First-principles data

triclinic C7H7BrN2O [P-1] was studied in r²SCAN+D3(BJ), where its energy of formation equals -0.26 eV per atom.